formula; space group; case; theory; maximum eigenvalue of the atom's 3×3 on-site Hessian block (all other atoms frozen) [eV/Å²]; intermediate principal value of the onsite force-constant tensor Φ_ii (all other atoms clamped) [eV/Å²]; on-site force constant along the softest direction (all other atoms fixed) [eV/Å²]
ferroelectric orthorhombic hafnia; -; substitutional carbon impurity at the oxygen site, charge +3, at a 4-fold site of O, C1 symmetry, atom: the defect's C, with 2 O and 3 Hf as neighbours; DFT-r2SCAN; 33.1; 29.3; 11.1
wurtzite GaN; P63mc; F on N's site next to P on N's site, charge +2, Cs symmetry, atom: the defect's P, with 4 Ga as neighbours; DFT-r2SCAN; 25.3; 19.4; 19.1